First-principles data

## α-cristobalite SiO2(101) with 4.9 single silanols per nm², reaction O-SiHMe(OEt)* + H2O → O-SiHMe(OH)* + EtOH (co-reactant's ligand exchange; following O-H* + SiHMe(OEt)2 → O-SiHMe(OEt)* + EtOH; the grafted Si is bonded to one O of the surface), 1.63 nm² cell
RPBE//r²SCAN+rVV10 results
remark: not checked against measurements
energy change on reactant adsorption (adsorbed minus separated): -0.35 eV
reaction energy from separated reactants to separated products: -0.17 eV
ΔE_rxn (separated reactants → separated products, best site found): -0.27 eV
ΔE_rxn from separated reactants to products still adsorbed on the surface: -0.40 eV
ΔE for desorption of the volatile product: 0.24 eV